rhombohedral LiCa3AlAs2S2 in #160 | r2SCAN+rVV10 | ΔH_f -1.65 eV atom⁻¹